Computed values

MnTa4 [I4/m, No. 87] by DFT (PBEsol) => lowest Γ-point phonon frequency excluding acoustic modes (imaginary reported as negative) 120.9 cm⁻¹
Sn3PtNi12 [P4/mmm] by MACE-MPA-0 (machine-learned potential) => lowest Γ-point phonon frequency excluding acoustic modes (imaginary reported as negative) 64.01 cm⁻¹